* fully NH-covered TiN(111), with NH on the N sites that continue the bulk lattice, surface N atom (bonded to 3 Ti, and to Mg of the adsorbate; level with the adsorbate-free surface's top heavy atom) beside the adsorbed product of the step N-H* + MgCp2 → N-Mg(C5H5)* + CpH, surface concentration Γ = 1.08 nm⁻²: r2SCAN+rVV10 (remark: an idealized termination; the product may have lower forms) length of the shortest nitrogen–titanium bond 1.92 angstrom, longest N–Ti bond 1.99 angstrom, N–Mg(ads) bond length 2.07 angstrom